First-principles data

formula & symmetry & system & theory & calculated E$_g$ [eV] & observed \\
\hline
MgZr2 & R-3m & - & PBEsol+SOC & 0.00 & - \\
Ce2AgAuGe2 & P3m1 & 1 + 1 superlattice & r²SCAN & 0.00 & - \\
HfTiIr2 & Pmma & 4 + 4 superlattice & PBEsol & 0.00 & - \\
MnFeCo$_2$Si$_2$ & P2$_1$/c & 2:2 superlattice & PBEsol & 0.00 & - \\
Ba$_4$Pt$_2$AuZn & P$\bar{6}$m2 & - & HSE06 & 0.00 & - \\
Rb$_2$CuP & Cmcm & - & r²SCAN & 1.37 & - \\
ReWTe$_4$ & P$\bar{6}$m2 & 1:1 superlattice & r²SCAN & 0.00 & - \\
Nb$_4$Se$_3$S$_3$ & Pm & 1:1 superlattice & HSE06 & 0.00 & - \\
Zr$_2$Cu$_2$SiGeP$_2$ & P$\bar{4}$m2 & 1:1 superlattice & HSE06 & 0.00 & - \\
Ba4Mg3Cd & Im-3m & - & HSE06 & 0.00 & - \\
BaSr$_3$In$_4$P$_4$ & I4mm & - & HSE06 & 0.00 & - \\
Ti6WIr5 & Cmmm & - & HISS & 0.00 & - \\
PdGa & Pm$\bar{3}$m & - & LDA & 0.00 & - \\
Zn$_2$Si & Fm$\bar{3}$m & - & LDA (VWN) & 0.00 & - \\
ZrTiGe$_2$O$_8$ & I$\bar{4}$m2 & 1:1 superlattice & HSE06 & 4.52 & - \\
2H-ScCuO$_2$ & P6$_3$/mmc & - & HSEsol & 3.64 & ScCuO2 (phase not stated): optical gap = 3.3 eV \\